First-principles data

Q: What does HSE06 give for RbLiCdTe₂ (space group I-4m2, no. 119)?
A: The theoretical energy band gap is 2.24 eV.